Compound & Space group & Theory & Result \\
\hline
tetragonal C$_{16}$H$_4$AgCl$_4$N$_8$ & No. 88 & r2SCAN+rVV10 & average QTAIM charge of Ag 0.84 e; average QTAIM charge of C 0.62 e; average QTAIM charge of N -1.34 e; average QTAIM charge of H 0.14 e; average QTAIM charge of Cl -0.15 e \\
monoclinic Sr$_2$Ag$_3$Au & No. 8 & r²SCAN & average QTAIM charge of Sr 1.39 e; average QTAIM charge of Ag -0.58 e; average QTAIM charge of Au -1.02 e \\
monoclinic RbBS$_3$ & No. 14 & r²SCAN & average QTAIM charge of Rb 0.85 e; average QTAIM charge of B 1.63 e; average QTAIM charge of S -0.83 e \\
trigonal Ce$_2$H$_2$TeSe & No. 164 & r²SCAN & average QTAIM charge of Ce 1.76 e; average QTAIM charge of H -0.61 e; average QTAIM charge of Te -1.08 e; average QTAIM charge of Se -1.22 e \\